Calculated properties

SOGGA gives CoIrGeSi3 (Cm) a mean density of states in a window of roughly ±0.4 eV centred on EF of 0.361 states/eV per atom.
MGGAC gives Cl_{N} in AlTi2N (P63/mmc, no. 194) (on 1 of 8 sublattice sites) a mean density of states in a window of roughly ±0.4 eV centred on EF of 0.427 states/eV per atom.
optB88-vdW predicts that GaInSc6 (P4/mmm, no. 123) has a mean density of states in a window of roughly ±0.4 eV centred on EF of 1.397 states/eV per atom.
HSE06 predicts that a neutral Cu-on-Sc antisite in CaSc2Cu9 (C2/m) (36-atom cell) (remark: doubtful: the k-mesh, or the interpolation on it, may be too coarse) has a mean density of states in a window of roughly ±0.4 eV centred on EF of 0.425 states/eV per atom.
HISS predicts that O_{C} (next to 3 Hf and 3 W) in TiWHf2C4 (R3m, no. 160) (on 1 of 16 sublattice sites) has a mean density of states in a window of roughly ±0.4 eV centred on EF of 0.146 states/eV per atom.
N12 predicts that infinite-layer CuSrO2 (P4/mmm, no. 123) has a mean density of states in a window of roughly ±0.4 eV centred on EF of 0.212 states/eV per atom, a Voigt–Reuss–Hill shear modulus of 68.35 GPa, a VRH-averaged elastic modulus E of 172.1 GPa, a C11 of 257.9 GPa, a C12 of 125.0 GPa and a C13 of 44.04 GPa.
OFR2 predicts that H_{i}^{0} in BiSc4Sb2 (I-42d, no. 122) (28-atom supercell) has a mean density of states in a window of roughly ±0.4 eV centred on EF of 0.907 states/eV per atom.
MS-B86bl predicts that AlB2 (P6/mmm, no. 191) has a mean density of states in a window of roughly ±0.4 eV centred on EF of 0.136 states/eV per atom.
HSE06 gives As_{Si} (5-fold site) in Ir4NbY2Si3 (P-4m2, no. 115) (on 1 of 12 sublattice sites) a mean density of states in a window of roughly ±0.4 eV centred on EF of 0.433 states/eV per atom.
r2SCAN+SOC gives Zn_{Ag} in Sn2Cu2AgNi3 (P-4m2, no. 115) (on 1 of 4 sublattice sites) a mean density of states in a window of roughly ±0.4 eV centred on EF of 0.487 states/eV per atom.
HSE06 predicts that AlAu (I4/mcm, no. 140) has a mean density of states in a window of roughly ±0.4 eV centred on EF of 0.226 states/eV per atom.
HSE06 predicts that Ga_{In} in InLa4Te3 (I4/mmm, no. 139) (on 1 of 4 sublattice sites) has a mean density of states in a window of roughly ±0.4 eV centred on EF of 0.334 states/eV per atom.
SCAN+rVV10 predicts that Sn3InPd4Ba2 (P-4m2, no. 115) has a mean density of states in a window of roughly ±0.4 eV centred on EF of 0.562 states/eV per atom.
HSE06 gives S_{Br} in WOBr2I2 (C2/m, no. 12) (on 1 of 10 sublattice sites) a mean density of states in a window of roughly ±0.4 eV centred on EF of 0.166 states/eV per atom.
r²SCAN predicts that V_{Rh}^{0} (site 3 of 3) in Rh4YSr2Sb3 (P-4m2, no. 115) (30-atom supercell) has a mean density of states in a window of roughly ±0.4 eV centred on EF of 0.618 states/eV per atom.
HISS gives Hf_{Ti} (site 4 of 4) in Ti8CN4 (P-4m2, no. 115) (on 1 of 16 sublattice sites) a mean density of states in a window of roughly ±0.4 eV centred on EF of 0.324 states/eV per atom.
r2SCAN+rVV10 predicts that Al2Ta5TiC4 (P3m1, no. 156) has a mean density of states in a window of roughly ±0.4 eV centred on EF of 0.269 states/eV per atom.
HSE12s predicts that SnCuPdPt (I-4m2, no. 119) has a mean density of states in a window of roughly ±0.4 eV centred on EF of 0.311 states/eV per atom.
r2SCAN+SOC gives Ta_{W}^{0} in AlWTa2 (P4/mmm, no. 123) (32-atom supercell) a mean density of states in a window of roughly ±0.4 eV centred on EF of 0.527 states/eV per atom.
r2SCAN+D4+SOC predicts that Cu_{Au} (site 1 of 3) in Ga3Au4La2Si (C222, no. 21) (on 1 of 12 sublattice sites) has a mean density of states in a window of roughly ±0.4 eV centred on EF of 0.461 states/eV per atom.
mBEEF gives V_{Si}^{0} (6-fold site) in Pt4ScMgSi2 (Amm2, no. 38) (24-atom supercell) a mean density of states in a window of roughly ±0.4 eV centred on EF of 0.379 states/eV per atom.
SOGGA predicts that Nb_{Ti} (site 5 of 5) in Ga11Ti5 (P4mm, no. 99) (10% Nb-doped) has a mean density of states in a window of roughly ±0.4 eV centred on EF of 0.406 states/eV per atom.
r²SCAN gives Ba_{Sr} in Ga5Pd2Sr (Immm, no. 71) (on 1 of 4 sublattice sites) a mean density of states in a window of roughly ±0.4 eV centred on EF of 0.301 states/eV per atom.
PBEsol gives Nb_{Al} in AlCo2Si2 (P-3m1, no. 164) (on 1 of 6 sublattice sites) a mean density of states in a window of roughly ±0.4 eV centred on EF of 0.307 states/eV per atom.
r²SCAN gives V_{As}^{0} in Sn6As2Se3S (P-1, no. 2) (36-atom supercell) a mean density of states in a window of roughly ±0.4 eV centred on EF of 0.282 states/eV per atom.
r2SCAN+SOC predicts that Ti substituting for Nb in TaNb2W4Mo (Pmmm) (1 in 8) has a mean density of states in a window of roughly ±0.4 eV centred on EF of 0.574 states/eV per atom.
AM05 predicts that PtV5C2 (Immm, no. 71) has a mean density of states in a window of roughly ±0.4 eV centred on EF of 0.888 states/eV per atom.
SCAN+rVV10 gives Nb_{Hf} (site 4 of 4) in V2TiHf4N7 (R3m, no. 160) (25% Nb-doped) (remark: not the ground state; doubtful) a mean density of states in a window of roughly ±0.4 eV centred on EF of 0.465 states/eV per atom.
r2SCAN+SOC gives a neutral Cu-on-Pd antisite (site 5 of 5) in TaPd14Cu (P4/mmm) (32-atom cell) a mean density of states in a window of roughly ±0.4 eV centred on EF of 0.887 states/eV per atom.
r2SCAN+D3(BJ)-ATM gives C_{N} (site 3 of 8) in Ti5Zr2HfN8 (R3m, no. 160) (12.5% C-doped) a mean density of states in a window of roughly ±0.4 eV centred on EF of 0.366 states/eV per atom.
SOGGA predicts that V_{P}^{0} in Co4CaP2 (P42/mnm, no. 136) (28-atom supercell) has a mean density of states in a window of roughly ±0.4 eV centred on EF of 1.072 states/eV per atom.
HSE06 predicts that Cu4Hf3Si4 (C2/m, no. 12) has a mean density of states in a window of roughly ±0.4 eV centred on EF of 0.308 states/eV per atom.